First-principles data

r2SCAN gives an O atom (bonded to 3 Ga and 1 Zn at 1.87 to 2.15 Å) in a-In–Ga–Zn–O with cation ratio In:Ga:Zn = 1:2:1 (no defects, quench #3) (remark: such values missed their lab check; a learned potential made the glass) an oxygen-17 quadrupolar coupling C_Q of 3.55 MHz and a quadrupolar asymmetry parameter η_Q of 0.74.

HSE06 on r²SCAN geometries gives an O atom (bonded to 2 In, 1 Ga and 1 Zn; 2.70 Å from the defect) at an O vacancy holding two H (charge 0; as two H on metals; the missing O was bonded to 1 In, 1 Ga and 1 Zn; nearest metals Zn at 2.1 Å, In at 2.1 Å, Zn at 2.7 Å, Ga at 3.0 Å and Ga at 3.1 Å) in amorphous InGaZnO4 (cooled at 3 K/ps) (remark: such values missed their lab check; a learned potential made the glass) an oxygen-17 quadrupolar coupling C_Q of 4.85 MHz.

HSE06 on r²SCAN geometries predicts that an O atom (bonded to 2 In and 1 Ga; to 2 In, 1 Ga and 1 Zn without the defect; 2.47 Å from the defect) at an O vacancy holding two H (charge +2; as one H on metal and a hydroxyl; the missing O was bonded to 3 In and 1 Ga; nearest metals In at 2.2 Å, In at 2.2 Å, In at 2.3 Å, Ga at 2.4 Å and In at 3.1 Å) in amorphous In-Ga-Zn oxide (In:Ga:Zn = 4:1:1) (remark: such values missed their lab check; a learned potential made the glass) has an oxygen-17 quadrupolar coupling C_Q of 5.06 MHz.

LAK on r²SCAN geometries predicts that an O atom (bonded to 3 In; 3.22 Å from the defect) at interstitial H (charge -1; as a hydroxyl; nearest metals In at 2.5 Å, In at 2.7 Å, Zn at 2.7 Å, In at 2.8 Å and Ga at 3.0 Å) in a-In–Ga–Zn–O with cation ratio In:Ga:Zn = 2:1:1 (remark: such values missed their lab check; a learned potential made the glass; metals trap two of the electrons, and in HSE06 such forms are almost never as stable as charge +1; includes a lasting rearrangement of the glass) has an oxygen-17 quadrupolar coupling C_Q of 4.74 MHz.

r2SCAN predicts that an O atom (bonded to 3 Ga; 3.82 Å from the defect) at an O vacancy (charge +2; the missing O was bonded to 3 Ga; nearest metals Ga at 2.2 Å, Ga at 2.4 Å, Ga at 2.7 Å, Ga at 3.4 Å and Ga at 3.5 Å) in amorphous form of Ga2O3 (remark: such values missed their lab check; a learned potential made the glass) has an oxygen-17 quadrupolar coupling C_Q of 5.31 MHz and a quadrupolar asymmetry parameter η_Q of 0.77.

r2SCAN gives an O atom (neighbours Zn at 1.94 Å (which has 4 O), Zn at 2.00 Å (5 O), Zn at 2.01 Å (5 O), In at 2.13 Å (5 O); 3.88 Å from the defect) at interstitial H (charge -1; as H on metal; nearest metals In at 1.7 Å, In at 2.1 Å, Zn at 2.9 Å, Ga at 3.0 Å and In at 3.1 Å) in a-In–Ga–Zn–O with cation ratio In:Ga:Zn = 4:2:3 (remark: such values missed their lab check; a learned potential made the glass; usually not the lowest form at this charge) an oxygen-17 quadrupolar coupling C_Q of -2.02 MHz and a quadrupolar asymmetry parameter η_Q of 0.68.

HSE06 on r²SCAN geometries gives an O atom (bonded to 2 Ga and 1 Zn; 3.04 Å from the defect) at an O vacancy holding two H (charge 0; as two H on metals; the missing O was bonded to 2 Ga and 1 Zn; nearest metals Ga at 1.7 Å, Zn at 1.9 Å, Ga at 2.9 Å, Zn at 3.4 Å and Zn at 3.6 Å) in Ga-Zn-O in the amorphous phase (Ga:Zn at. ratio 1:5) (remark: such values missed their lab check; a learned potential made the glass; includes a lasting rearrangement of the glass) an oxygen-17 quadrupolar coupling C_Q of 6.10 MHz.